First-principles data

Crystal; Space group; System; Functional; Remark; Result
AlC2Nb4Si; #187; -; vdW-DF2; -; electronic DOS in a window of about ±0.4 eV centered on the Fermi energy 0.403 states/eV per atom
CoFe3Mn3Pt; #25; neutral Pt_Co, 32 atoms per supercell; rMS-RPBEl; doubtful; "electronic DOS in a window of about ±0.4 eV centered on the Fermi energy 0.804 states/eV per atom; degree of spin polarisation around E_F 8.60 %; M_tot per cell 13.38 Bohr magnetons; highest spin moment of any atom 3.010 Bohr magnetons"
Au3Ba2Ga4In; #115; neutral Vac_Au (5-fold site), 30 atoms per supercell; DFT-HSE06; -; electronic DOS in a window of about ±0.4 eV centered on the Fermi energy 0.420 states/eV per atom
(100)-oriented GeRhTe surface; #61; 9.5 Å thin film; DFT-r2SCAN; -; electron affinity (EA) 4.80 eV
PtS; #84; Sn_S, sublattice concentration 1/16; DFT-PBEsol; -; substitutional energy 2.15 eV
(001)-oriented FeGeO3 clinopyroxene surface; #15; 7.5 Å thin film; r²SCAN+rVV10; -; highest spin moment of any atom 3.542 Bohr magnetons
(010)-oriented CoCu4Pt2 surface; #71; 5.4 Å thin film; DFT-PBEsol; -; magnetic moment 0.32 μ_B/atom
GeSiSn2; #8; neutral Vac_Ge (next to 4 Sn), supercell size: 24 atoms, reference: pure elements; PET-MAD-S 1.6 (machine-learned potential); -; defect formation energy 1.81 eV
(100)-oriented PdV4 surface; #69; 7.7 Å thin film; DFT-HSE06; -; electronic DOS in a window of about ±0.2 eV centered on the Fermi energy 0.744 states/eV per atom
Pb4Se3Te; #12; neutral Te_Pb (site 1 of 5), supercell size: 32 atoms, reference: pure elements; r²SCAN+rVV10; -; defect formation energy 2.22 eV
FeNiTi4; -; film with its surfaces parallel to the (110) planes, t ≈ 8 Å, outermost Fe atoms replaced with Cu; DFT-HSE06; -; electronic DOS in a window of about ±0.2 eV centered on the Fermi energy 0.581 states/eV per atom
Cd2MgSe6Zn3; #8; neutral O_i, supercell size: 36 atoms, reference: pure elements; r²SCAN+rVV10; doubtful: it includes the strain energy of another functional's geometry; defect formation energy -0.39 eV
(110)-oriented BaCuMnSe3 surface; #63; 3.8 Å thin film; r²SCAN+rVV10; -; ionization potential (IP) 4.63 eV
ScGeO; P4/nmm; Se substituting for O, 1 in 8; DFT-r2SCAN; -; substitutional energy 6.60 eV
EuGa; C2/m; (001) surface, 5.2 Å film; DFT-PBEsol; -; workfunction 2.75 eV
(100)-oriented CuOY3 surface; #63; 7.1 Å thin film; DFT-r2SCAN; -; workfunction 2.83 eV
Cu2NiSn4; #12; -; PET-OMat-S (machine-learned potential); -; K_0 79 GPa
Ga6S2SeTe3; #8; Sn_Ga (site 4 of 6), sublattice concentration 1/18; PBEsol+D3(BJ); doubtful: it includes the strain energy of another functional's geometry; substitutional energy 0.98 eV
Co8MoNb2Ta; #156; Ir_Co (site 2 of 4), sublattice concentration 1/24; DFT-PBEsol; doubtful; M_tot per cell 4.256 Bohr magnetons
(100)-oriented AgCuZn2 surface; #119; 3.7 Å thin film; DFT-PBEsol; -; surface energy σ 1.30 J/m^2
Mg3Pd4Y; #123; neutral Vac_Y, supercell size: 32 atoms, reference: pure elements; MACE-MPA-0 (machine-learned potential); -; defect formation energy 2.72 eV
(11-20)-oriented MgSrZn surface; #187; 12.0 Å thin film; DFT-PBEsol; -; workfunction 3.08 eV
CoGeW; #157; Sb_Ge (9-fold site), sublattice concentration 1/9; optB88-vdW; doubtful: it includes the strain energy of another functional's geometry; substitutional energy 0.95 eV
CuF3Rb; -; film with its surfaces parallel to the (100) planes, t ≈ 12 Å, outermost F atoms replaced with H; HSEsol; -; highest spin moment of any atom 0.829 Bohr magnetons